Ge5C (P-6m2), on the lattice of Si5C; r²SCAN-L; mean density of states in a window of roughly ±0.4 eV centred on E_F 0.142 states/eV per atom
Nb6Cd3Ag (Amm2); r2SCAN; mean density of states in a window of roughly ±0.4 eV centred on E_F 0.593 states/eV per atom; maximum zone-centre vibrational frequency of the computational cell 234.5 cm⁻¹
YRhNi2 (C2/m); HSE12 (remark: doubtful: it relaxed to a cell whose proportions differ from the given one's by over 8%); mean density of states in a window of roughly ±0.4 eV centred on E_F 0.233 states/eV per atom; spin polarization P close to the Fermi level -28.81 %; maximum spin magnetic moment on a single atom 0.860 Bohr magnetons
V10InGa (C2/m), +2% biaxial strain in the (100) plane, other dimensions held; PBEsol; mean density of states in a window of roughly ±0.4 eV centred on E_F 1.054 states/eV per atom; total energy per atom referenced to zero strain 13.71 meV atom⁻¹; average in-plane stress (tensile positive) 7.562 GPa
ordered ScMoSn0.75Ge0.25 (I4mm); HSE06; mean density of states in a window of roughly ±0.4 eV centred on E_F 0.563 states/eV per atom
Ta3TiV2C6 (P3m1); LDA; mean density of states in a window of roughly ±0.4 eV centred on E_F 0.410 states/eV per atom
ordered Mg0.5Zn0.5La2N2 (Cmmm); TASK; mean density of states in a window of roughly ±0.4 eV centred on E_F 0.282 states/eV per atom
Si5GeP8 (R-3m); r²SCAN+rVV10; mean density of states in a window of roughly ±0.4 eV centred on E_F 0.333 states/eV per atom; E_mix (ref. Ge3P4 and Si3P4, both Fd-3m) 14.67 meV atom⁻¹